DFT results

Compound, Symmetry, Method, Absorption of a small sphere in water (400 to 700 nm) [μm²/μm³], Absorption of a small sphere in water (700 to 1350 nm) [μm²/μm³]
ZrMn2Ni9, P4/mmm, r²SCAN, 10, 4.4
V5MoGe2, P-4m2, r²SCAN, 9.7, 3.3
SrPt6B2, P6/mmm, r²SCAN, 19, 6.2
InBi2, I4/mmm, r²SCAN+rVV10, 8.3, 3.0
Ti6VIn, R-3m, r²SCAN, 12, 4.6
TiPd3Be2, P4/mmm, r²SCAN, 16, 4.7
Pd3ScS4, Pm-3n, r²SCAN, 12, 5.0
Zr2Ir3Al, P63/mmc, r²SCAN, 12, 3.8
Ni2NbSn, P63/mmc, r²SCAN, 8.8, 3.3
SrMgAu4Zn2, R-3m, r²SCAN, 19, 2.6
Y2PdSi3, Imm2, r²SCAN, 15, 5.9
Mg2NiIr3Si4, P-4m2, r²SCAN, 19, 5.0
ErPt2Sn, P63/mmc, r²SCAN, 22, 5.7
YHfNi2P2, P63/mmc, r²SCAN, 16, 7.4
Fe4Zn5, I4/mmm, r²SCAN, 19, 5.3
Sc6BS5, C2/m, r²SCAN, 21, 18
ScHf2B6, P6/mmm, r²SCAN, 12, 9.3
Mg4NbPt5, P4/mmm, r²SCAN, 18, 3.8
LaRh2Ga2, I4/mmm, r²SCAN, 20, 6.0
MgPd6Au2, P42/mnm, r²SCAN, 20, 4.3
Y6PdZn5, Immm, r²SCAN, 19, 8.0
Ta6NiGa2, P-62m, r²SCAN, 12, 3.9
BaSrAg5Al5, Amm2, r²SCAN, 15, 5.2
Ba2AgZn2Al, Ibam, r²SCAN, 25, 5.2
Y6Sb3As2Se, C2/m, r²SCAN+rVV10, 11, 4.0
Sc3Ag3Ge2Si, P-62m, r²SCAN, 12, 4.4
La2Ir3ZnAl4, P-4m2, r²SCAN, 16, 5.6
Ta2S, Pbcm, r²SCAN, 12, 3.8
Y2ScInN, P4/mmm, r²SCAN, 15, 2.9
MgAgAu4Al2, R-3m, r²SCAN, 12, 3.2
Sc4Pd7Ga6, Im-3m, r²SCAN, 21, 4.4
CaAg4Au4, I4/mmm, r²SCAN, 37, 3.2